DFT results

With r2SCAN on r2SCAN+rVV10 geometries, we obtain for the reaction Si-C + CH3OH → Si-OCH3 + H-C of one molecule with one Si-C bond in hydrogenated amorphous silicon carbonitride (SiCN:H) with 39% H (modelled as Si36N22C28H54) (at one 1.89 Å bond picked for a low product, with the attacked Si bonded to 1 H, 1 N and 2 C, and the leaving C to 1 H and 3 Si at angles of 90°, 110° and 146° to the bond) (remark: not checked against measurements; the glass is a bond-switching model) a pre-reactive complex energy relative to the separated reactants (free molecule and empty glass) of -0.28 eV.
Calculations on a defect pair of a Sn vacancy and a Sb-on-Sn substitution in rutile SnO2 (P4_2/mnm, tetragonal) (charge -3, atom: O with 2 Sn at 1.92 to 1.95 Å, 2.2 Å from the defect) with r2SCAN ΔSCF (remark: such values missed their lab check) yield a ΔBE(O 1s) vs. defect-free bulk of -2.62 eV, an O 1s initial-state CLS vs. defect-free bulk of -2.68 eV and a final-state relaxation contribution to the O 1s BE shift from the perfect-lattice value of 0.06 eV.